Simulation summary

Formula; Space group; System; Functional; Remark; Result
InP; F-43m; interstitial H at the antiphase boundary on (110), after sliding sideways from the ideal structure, charge +1; HSE06 on r²SCAN geometries; not checked against measurements; segregation energy (on the lowest site in the fault, negative if bound) -0.420 eV
ZB GaN containing 4.17% neodymium (cation basis); -; stress-free, one quasi-random Ga46Nd2N48 cell; PBEsol; not checked against measurements; lattice constant a 4.536 Å
acetic acid adsorbed on bare monoclinic HfO2(001); -; coverage 0.95 per nm², reacted: split into C2H3O (on Hf and O) and OH (on Hf), 1 C-O bond opened; HSE06-D3//r²SCAN+rVV10; "the surface is metastable, as it has a lower form; other products may be lower"; reactive adsorption energy from the gas (negative if exothermic) -3.64 eV
bare Pt(111); -; reaction Mo(CO)6 → Mo(CO)5* + CO* (dissociative adsorption), 1.07 nm² cell; r²SCAN+rVV10; its electronic state is in doubt; "Bader charge of the reacting Pt atom at the transition state 0.01 e; Bader charge of the reacting Mo atom at the transition state 1.39 e; Bader charge of the reacting C atom at the transition state 1.01 e"